Calculations on LiSr3GaAs2S2 (P2/m) with r²SCAN yield a crystallographic density Dx of 4.09 g/cc, an E_compound − E_competing phases of 1 meV per atom and a cohesive energy of 4.00 eV per atom.